First-principles data

rev-vdW-DF2 gives HCOOH adsorbed on TiN(111), with a full layer of O in the places of the next N (coverage 1.08 per nm², intact) (remark: an idealized termination; at best metastable, as a reacted form is lower in r2SCAN+rVV10; a bond of the surface opens) a shortest bond from adsorbate O to surface Ti of 2.02 Å.

transition-state theory on RPBE//r2SCAN+rVV10 predicts that the reaction CH3* + H* → CH4(g) (recombinative desorption) at neighbouring atoms of two dimers in one row (Si-CH3 and Ge-H) on otherwise hydrogen-covered silicon (001)-(2×1) surface (2.36 nm² simulation cell) (remark: r2SCAN+rVV10 missed its lab check on barriers; a state with two lone dangling bonds may have a lower, spin-polarized form) has a log10 of the rate constant in s⁻¹ at 400 °C of -5.6, a log10 of the rate constant in s⁻¹ at 600 °C of -1.3, a log10 of the rate constant in s⁻¹ at 800 °C of 1.5 and a log10 of the rate constant in s⁻¹ at 1000 °C of 3.3.

ωB97M-V//r2SCAN+rVV10 predicts that AlMe2(OiPr) adsorbed on hydroxylated bixbyite Y2O3(111), with 3.1 bridging OH per nm² (undissociated, 0.52 molecules/nm²) (remark: not checked against measurements; counts from the monomer, though the vapour can be largely dimers) has an E_ad (negative values indicate attraction to the surface) of -3.64 eV.

RPBE ΔSCF on r2SCAN+rVV10 geometries gives a P atom (in HP; bonded to H, and to 3 Rh of the surface) of reacted PH3 (split into HP (on Rh) and 2 × H (on Rh)) on bare Rh(111) (coverage 1.01 per nm²) (remark: its lab check passed, but had no case like this; other products may be lower) a BE(P 2p3/2) relative to the Fermi edge with single-line experimental calibration of 129.34 eV.

DFT-LDA predicts that tetragonal P42/nmc Hf0.5Zr0.5O2 with Ge substituting 6.25% of the cations (lattice-matched to the polar phase's (111) plane under -3% biaxial strain, own minimum-energy orientation, cation disorder from a single Hf15Zr15Ge2O64 SQS) (remark: the same calculation in r2SCAN+rVV10 missed its lab check; the tetragonal cell is distorted, and is tetragonal only on average) has an energy relative to the antipolar Pbca film of -35.0 meV per formula unit.

PBEsol + transition-state theory with r2SCAN vibrations gives V_Si on the Hf/Si-terminated (001) surface of FeB-type HfSi (ideal surface with the energetically preferred termination) (remark: the same calculation in r2SCAN missed its lab check on pure metals' adatoms; this ideal face wouldn't be stable in equilibrium) a log10 D of the defect itself, not weighted by its concentration, in cm²/s at 300 °C across [010] of -26.1, a lg(δD) for surface mass transport, δD in cm³/s, T = 100 °C, across [010], stoichiometric crystal of -71.2, a lg(δD) for surface mass transport, δD in cm³/s, T = 300 °C, across [010], stoichiometric crystal of -49.1 and a lg(δD) for surface mass transport, δD in cm³/s, T = 400 °C, across [010], stoichiometric crystal of -43.0.

GGA-PBEsol gives the CsCl-type NiAl(110) / about 10 Å of melt-quenched Ti2ON / CsCl-type NiAl(110) junction (lowest-energy of 3 small samples, layers listed bottom to top, close-packed rows parallel) (remark: the same calculation in r2SCAN missed its lab check; a learned potential made the glass) a rigid-separation work at the weakest cleavage plane of 3.07 J/m², a relaxed work of separation at the weakest rigid cut of 2.45 J/m², a rigid work of separation (between the lower NiAl and the Ti2ON) of 3.05 J/m² and a rigid work of separation (between the Ti2ON and the upper NiAl) of 3.07 J/m².

r2SCAN-D4//PBE0-D3(BJ) gives the gas-phase reaction Zr(NMe2)3(OiPr) → Zr(NMe2)3(OH) + propene (remark: not checked against measurements) an enthalpy of reaction at 298 K of 74.3 kJ mol⁻¹.

one-shot HSE06 on r2SCAN+rVV10 orbitals and geometries predicts that the 5-cation-layer free-standing (110) slab of NaCl-type ZnO (Fm-3m) (zero adsorbate coverage) (remark: not checked against measurements; unsure, as the film's gap is nearly or fully closed in r2SCAN+rVV10) has a surface formation energy (mean of both faces) of 1.68 J/m² and an energy referenced to the bulk hexagonal wurtzite (P63mc) crystal of 795.4 meV per cation.

r²SCAN predicts that an O vacancy in a stack of monoclinic HfO2(010) between Mo(110) electrodes (4.5 Å from the electrode's outer plane at interface 2, in the monoclinic HfO2, at a site bonded to 3 Hf, 9.4×10¹³ per cm²) (remark: one site in one model; another charge is nearly as low) has a charge state at the electrode Fermi level of 1 e, a ΔN_Bader of the electrode due to the defect (positive for electrons gained) of 0.31 and a shortest Hf-Hf distance across the vacancy of 3.36 Å.

r²SCAN gives TiOsP (P-62m, #189) (at the r2SCAN equilibrium geometry) a Sharvin conductance per unit area through the (0001) plane of 0.736 ×10¹⁵ S/m², a Sharvin conductance per unit area through the (10-10) plane of 0.326 ×10¹⁵ S/m², a Sharvin conductance per unit area through the (11-20) plane of 0.321 ×10¹⁵ S/m² and a Sharvin conductance per unit area through the (10-11) plane of 0.638 ×10¹⁵ S/m².

r2SCAN+rVV10 predicts that the reaction H(g) → H(surface) on bare 2×2-reconstructed Si(111) containing adatoms and rest atoms, following hydrogen adsorption to 5.2 × 10¹⁴ cm⁻² (in-plane supercell area: 1.53 nm2) (remark: this method missed its lab check on metals; a rebuilt layer, which a real surface needn't reach) has an integral reaction energy at this coverage, averaged from zero coverage of -3.28 eV.

ωB97M-V//r2SCAN+rVV10 with a CCSD(T) cluster correction predicts that the etch step (*N)SiF3 + *Si-F → *N-*Si + SiF4(g), where the two that stay were already bonded before the step (SiF4 leaving, with a neighbour's F; once the site has reacted with 2 HF) on β-Si3N4(0001) with F and NH coverages of 6.0 and 6.0 nm⁻², respectively (in-plane supercell area: 1.50 nm2) (remark: r2SCAN+rVV10 missed its lab check on barriers; a higher saddle may lie on the way; the product is barely a minimum; the saddle covers only part of the step) has an activation energy of the reverse reaction, measured from the adsorbed products of 0.06 eV.

harmonic transition-state theory on rev-vdW-DF2 predicts that the reaction NbCp(CO)4* → NbCp(CO)3* + CO* on Si-terminated NbSi2(10-12) (remark: this method missed its lab check on barriers; the surface itself rearranges) has a log10 of the reverse rate constant in s⁻¹ at 300 °C, per site at unit coverages of -2.2.

r2SCAN on r2SCAN+rVV10 geometries predicts that one H2 molecule in a-BN (sp²) (lowest-energy interstitial site of one cell, centre 2.99 Å from the nearest pristine host atom, shortest contact with the host H···B 2.95 Å) (remark: not checked against measurements; the glass is a bond-switching model; for the intact gas, which may also react with the glass) has an energy of solution from the gas phase (negative if energetically favourable) of -0.08 eV.

CCSD(T)//ωB97X-D3(BJ) gives the gas-phase dissociative electron attachment e⁻ + MoMeF → MoMe⁻ + F (remark: not checked against measurements) a thermochemical threshold E_th(0 K) of 4.52 eV.

r2SCAN+rVV10 with HSE06 band edges predicts that molybdenum on the tungsten site in 2H-WS2 (P6_3/mmc, #194) has a stable dopant charge state q (the only one) of 0.00 e.

r2SCAN-D4//ωB97X-D3(BJ) predicts that the gas-phase dissociative ionization e⁻ + HOCH2CH2OH → CH2CH2OH⁺ (rearranged) + OH + 2 e⁻ (parent molecule: ethylene glycol) has a thermochemical threshold E_th(0 K) of 10.23 eV.

RPBE on rescaled rev-vdW-DF2 geometries predicts that Cl in place of one Ti atom in the top plane of the Si/Ti-terminated C54-TiSi2(131) surface (chlorine atom shifts off its nominal site on relaxing, crystal axes a < b < c) (remark: the same calculation in rev-vdW-DF2 missed its lab check on pure metals; metastable, as the impurity lies lower away from the site) has an E_f(Cl_Ti) vs. HCl(g) − 0.5 H2(g) and solid Ti of 0.92 eV.

scalar-relativistic CCSD(T) predicts that an isolated Sc⁰–Sc⁰ atom pair (lowest state found, referenced to the free atoms) (remark: not checked against measurements) has a two-body interaction energy at 0.25 Å separation of 5384.7 eV, a two-body interaction energy at 0.3 Å separation of 3537.5 eV, a two-body interaction energy at 0.35 Å separation of 2414.4 eV, a two-body interaction energy at 0.4 Å separation of 1692.0 eV, a two-body interaction energy at 0.45 Å separation of 1221.3 eV and a two-body interaction energy at 0.5 Å separation of 909.3 eV.

RPBE gives the Σ9 (114)[1-10] symmetric tilt grain boundary in bcc Mo (pulled along its normal at 0 K with the lateral lattice held, 36-site bicrystal 4.5 Å across at its narrowest with boundaries 14 Å apart, 450 eV cutoff) (remark: not checked against measurements; usually a few % past an instability) a σ_ideal (peak normal tensile stress) of 24.8 GPa.

transition-state theory on optB88-vdW//r2SCAN+rVV10 gives the reaction RuO4 → RuO3* + O* on bare Ru(0001) (1.01 nm² cell, gas at 10 Pa) (remark: r2SCAN+rVV10 missed its lab check on sticking probabilities; a higher saddle may lie on the way; a lower, reacted state exists; its electronic state is in doubt; other bonds change too; the path was followed in a higher electronic state) a log10 of the net turnover frequency in s⁻¹ at 150 °C, neglecting competing reactions of 4.3, a log10 of the net turnover frequency in s⁻¹ at 250 °C, neglecting competing reactions of 4.3, a log10 of the net turnover frequency in s⁻¹ at 350 °C, neglecting competing reactions of 4.2 and a log10 of the net turnover frequency in s⁻¹ at 450 °C, neglecting competing reactions of 4.1.

RPBE on r2SCAN geometries gives Cu substituting for Ag at the unstable stacking fault for 1/6[11-2] slip on (111) in Ag (Fm-3m, #225) (remark: not checked against measurements) an E_seg at the site nearest the fault plane, negative for binding of 0.008 eV and an E_seg at the most stable site near the fault, negative for binding of 0.001 eV.

transition-state theory on RPBE with r2SCAN+rVV10's prefactor predicts that a single Cu adatom on Cu(111) with a 3:1 Cu:Al mixed surface layer (remark: not checked against measurements; the added element's arrangement is assumed; only a scale, as the barrier is under 3 kT) has a hop frequency per pathway in the easiest direction at 100 °C of 1.5e+11 s⁻¹, a hop frequency per pathway in the easiest direction at 250 °C of 3.2e+11 s⁻¹ and a hop frequency per pathway in the easiest direction at 400 °C of 4.8e+11 s⁻¹.

r2SCAN+rVV10 predicts that monoclinic Hf0.25Zr0.75O2 (P21/c) alloyed with Ge at 6.25% of the metal sites (fully relaxed, single Zr23Hf7Ge2O64 SQS) (remark: not checked against measurements) has a bulk modulus (Voigt–Reuss–Hill average) of 213 GPa and a shear modulus G (VRH) of 88 GPa.

transition-state theory on optB88-vdW//r2SCAN+rVV10 gives bis(cyclopentadienyl)cobalt adsorbed on bare (110) face of tungsten (cell footprint 1.13 nm², gas pressure set to 10 Pa) (remark: not checked against measurements; the adsorbed molecule has a nearly broken bond) a log10 of the fractional coverage of physisorbed or chemisorbed intact molecules in equilibrium with the gas at 250 °C, not counting reactions of 0.0.

PBE0-D3(BJ)//ωB97X-D3(BJ) predicts that the gas-phase ligand exchange RhCl(CO)2 + Al(N(CH3)2)3 → Rh(N(CH3)2)(CO)2 + Al(N(CH3)2)2Cl (remark: not checked against measurements) has a ΔH_rxn at 298 K of -20.2 kJ mol⁻¹.

harmonic transition-state theory on optB88-vdW//rev-vdW-DF2 gives surface decomposition of CH2OH* to CHOH* + H* on the Si termination of TaSi2(10-12) (remark: the same calculation in rev-vdW-DF2 missed its lab check on barriers; the surface itself rearranges) a log10 of the reverse rate constant in s⁻¹ at 300 °C, per site at unit coverages of 6.8.

GGA-PBEsol gives the Σ65 (810)[001] symmetric tilt grain boundary in fcc Ir (remark: the same calculation in r2SCAN missed its lab check) an interfacial energy of the grain boundary of 2.031 J/m².

ωB97X-D3(BJ) gives gaseous GaHCl2⁻ (doublet, anion of: dichlorohydridogallium) a net atomic charge of gallium in the Hirshfeld scheme of 0.02 e, a net atomic charge of hydrogen in the Hirshfeld scheme of -0.19 e, a charge on each chlorine atom by Hirshfeld partitioning of -0.42 e, an unpaired spin population on gallium from Hirshfeld analysis of 0.73, an unpaired spin population on hydrogen from Hirshfeld analysis of 0.11 and an unpaired spin population on each chlorine from Hirshfeld analysis of 0.08.

scalar-relativistic ωB97M-V predicts that the Xe + Ta system (two neutral atoms in free space) (lowest state found, referenced to the free atoms) (remark: not checked against measurements) has a two-body interaction energy at 0.9 Å separation of 488.2 eV, a two-body interaction energy at 1 Å separation of 316.3 eV and a two-body interaction energy at 1.1 Å separation of 209.2 eV.

PBEsol ΔSCF on r2SCAN+rVV10 geometries predicts that a Ge atom (bonded to 2 H, and to O of the surface) of intact adsorbed GeH2 on hydroxylated α-Al2O3(0001), with 15.3 bridging OH per nm² (coverage 0.73 per nm²) (remark: not checked against measurements; a 3p hole stands in for the 3d one) has a germanium 3d5/2 core-electron binding energy shift (ΔCEBE) from Ge bonded to 2 H in gaseous GeH2 of -3.57 eV.